DFT results

## clean Ge(001)-(2×1) apart from the reaction site, reaction CH3* + H* → CH4(g) (recombinative desorption) at facing atoms of two dimer rows (Ge-CH3 and Sn-H), 2.56 nm² supercell
HSE06-D3(BJ)//r²SCAN+rVV10 results
remark: not checked against measurements
energy of reaction to the separated products: 0.11 eV
reaction energy with products still adsorbed: -0.01 eV
desorption energy of the gas-phase product: 0.12 eV

## Si(100)-(2×1):F with one F on each dimer atom, etch step (*Si)2(*SiF)SiF + F(g) → (*Si)(*SiF)SiF2 + *Si• (F• breaking the Si-Si back bond), 1.18 nm² supercell
HSE06-D3(BJ)//r²SCAN+rVV10 results
remark: not checked against measurements; the path was followed in a higher electronic state
reaction energy from the separated reactants to the product: -3.48 eV